Within r²SCAN+rVV10, the etch step (*O)3Si(OH) + HF(g) + H2O(g) → (*O)2SiF(OH) + *OH + H2O(g) (HF breaking the Si-O back bond, with H2O as the proton's relay) on a-SiO<sub>2</sub> with a free-OH surface coverage of 1.4 groups/nm² (surface Si with pre-reaction bonds to O of 1.62, 1.63, 1.65 and 1.66 Å, of which the 1.66 Å one breaks, lateral cell area 1.45 nm²) (remark: this method missed its lab check on barriers; one patch of a glass that a learned potential made; one site of one small amorphous model; the surface is metastable, as it has a lower form) is found to have an activation barrier (from the adsorbed state) of 0.56 eV.